## CaLaAu2 (Amm2)
r2SCAN results
λ_dip (reflectance): 420 nm
reflectance R(λ_dip): 33 %

## Y2IrGe (P21/m)
r2SCAN results
λ_dip (reflectance): 410 nm
reflectance R(λ_dip): 40 %

## VMnRuGa (P4mm)
r2SCAN results
λ_dip (reflectance): 480 nm
reflectance R(λ_dip): 52 %

## Sc4MgPt5 (P4/mmm)
r2SCAN results
λ_dip (reflectance): 400 nm
reflectance R(λ_dip): 20 %